First-principles data

Calculations on Ga on Al's site next to N on O's site in α-Al2O3 in R-3c (charge -1, C1 symmetry) with RPBE at r2SCAN's lattice yield an average N–Al bond length over 2 bonds to the defect N of 1.849 Å.